Within PET-OMat-S (machine-learned potential), the TlAgTiMg(1 1 0) surface in F-43m, #216 (film thickness 9.6 Å) is found to have a surface energy of 0.7 J m⁻².
Within DFT (PBE), the (100) surface of Ru2GeSi in P21 (9.6 Å film) is found to have a surface energy of 1.8 J m⁻².
Within MEAM (force field), the L10 CuNi(1 1 0) surface (film thickness 7.0 Å) is found to have a surface energy of 1.6 J m⁻².
the simple cubic germanium(1 1 1) surface in Pm-3m, #221 (film thickness 4.6 Å) was studied in DFT (r2SCAN), where its surface energy equals 0.7 J m⁻². When Ge (Fd-3m) is measured, the surface energy is 1.1 J/m² ((111) face, fracture energy, fracture experiments).
the In5N2P3(1 0 0) surface in Imm2, #44 (film thickness 5.8 Å) was studied in DFT (PBEsol), where its surface energy equals 0.8 J m⁻².
the Al2NiCo(1 0 0) surface in Pmma, #51 (film thickness 6.1 Å) was studied in PET-OMat-S (machine-learned potential), where its surface energy equals 1.7 J m⁻².
the chalcopyrite silver indium selenide(1 1 0) surface (film thickness 6.6 Å) was studied in PET-OMat-S (machine-learned potential), where its surface energy equals 0.3 J m⁻².
the rock-salt germanium carbide(0 0 1) surface (film thickness 6.5 Å) was studied in MACE-MPA-0 (machine-learned potential), where its surface energy equals 0.5 J m⁻².
the ordered Mg0.5Cd0.5Se(1 0 0) surface in Pmn21, #31 (film thickness 8.5 Å) was studied in PBEsol+D3(BJ) (remark: doubtful: it includes the strain energy of another functional's geometry), where its surface energy equals 0.7 J m⁻².
The (010) surface of TiCoNi2Al2 in Amm2 (6.1 Å film) was studied in EAM (force field) (remark: doubtful: the cell's symmetry or starting geometry may have kept it from a lower structure), where its surface energy equals 1.4 J m⁻².
Within MACE-MPA-0 (machine-learned potential), the marcasite-type chromium diantimonide(0 0 1) surface (film thickness 4.7 Å) (remark: not the ground state) is found to have a surface energy of 0.7 J m⁻².
Within PET-OMat-S (machine-learned potential), the monoclinic cobalt monogermanide(1 0 0) surface in C2/m, #12 (film thickness 17.1 Å) is found to have a surface energy of 1.7 J m⁻².
the NiPtGeSi(1 0 0) surface in Pmn21, #31 (film thickness 7.1 Å) was studied in SevenNet-l3i5 (machine-learned potential), where its surface energy equals 1.2 J m⁻².
the In2BPSb2(11-20) surface in P3m1, #156 (film thickness 8.4 Å) was studied in r2SCAN+SOC (remark: doubtful: it includes the strain energy of another functional's geometry), where its surface energy equals 0.4 J m⁻².
the orthorhombic lanthanum scandate(0 0 1) surface in Pnma, #62 (film thickness 11.3 Å) was studied in DFT (PBEsol), where its surface energy equals 1.2 J m⁻².
Within RPBE, the Cd2Ba3As4(0 1 0) surface in C2/m, #12 (film thickness 7.0 Å) (remark: doubtful: it includes the strain energy of another functional's geometry) is found to have a surface energy of 0.6 J m⁻².
Within MACE-MPA-0 (machine-learned potential), the ZnPd2La(10-10) surface in P63/mmc, #194 (film thickness 3.8 Å) is found to have a surface energy of 1.2 J m⁻².
the zircon-type hafnium silicate(1 1 0) surface (film thickness 6.9 Å) was studied in DFT-LDA, where its surface energy equals 1.6 J m⁻².
Within DFT (PBE), the ordered Sn0.5Si0.5C(10-10) surface in P63mc, #186 (film thickness 8.7 Å) is found to have a surface energy of 1.6 J m⁻².
Within optB86b-vdW, the (0 1 0) face of TiGe2 (titanium digermanide) in Immm, #71 (film thickness 3.5 Å) (remark: doubtful: it includes the strain energy of another functional's geometry) is found to have a surface energy of 1.2 J m⁻².
Within DFT (PBEsol), the HfBaTe3(1 0 0) surface in Pnma, #62 (film thickness 16.1 Å) is found to have a surface energy of 0.4 J m⁻².
Within PET-OMat-S (machine-learned potential), the (0001) surface of D024 TiPd3 in P63/mmc (4.5 Å film) is found to have a surface energy of 1.5 J m⁻².
the ordered Sc0.75Al0.25N(11-20) surface in R-3m, #166 (film thickness 6.3 Å) was studied in DFT (PBE), where its surface energy equals 2.3 J m⁻².
Within MEAM (force field), the (001) surface of Fe2Co3 in I4/mmm (21.2 Å film) is found to have a surface energy of 2.7 J m⁻².
Within DFT (PBEsol), the (11-20) surface of Sn2Si3C4Ge in R3m (3.4 Å film) is found to have a surface energy of 1.1 J m⁻².
the ordered ZnS0.4Se0.4Te0.2(1 0 0) surface in Imm2, #44 (film thickness 4.0 Å) was studied in DFT (PBEsol), where its surface energy equals 0.3 J m⁻².
the AlGaNAs(11-20) surface in P3m1, #156 (film thickness 5.4 Å) was studied in DFT (PBEsol), where its surface energy equals 0.5 J m⁻².
Within PBE+D2, the GaBNSb(11-20) surface in P3m1, #156 (film thickness 8.6 Å) (remark: doubtful: it includes the strain energy of another functional's geometry) is found to have a surface energy of 0.4 J m⁻².
the Au2Ge2Te5(11-20) surface in P-3m1, #164 (film thickness 4.2 Å) was studied in DFT (PBE), where its surface energy equals 0.2 J m⁻².
The (1 0 0) face of NbS2 (niobium disulfide) in P42/mnm, #136 (film thickness 15.0 Å) was studied in DFT-LDA (remark: doubtful: it includes the strain energy of another functional's geometry), where its surface energy equals 0.7 J m⁻².
the CuAu2Pt3(1 0 0) surface in C2/m, #12 (film thickness 8.6 Å) was studied in EAM (force field), where its surface energy equals 1.9 J m⁻².
Within SevenNet-0+D3(BJ) (machine-learned potential), the (11-20) surface of α-LiAlO2 in R-3m (8.4 Å film) is found to have a surface energy of 2.4 J m⁻².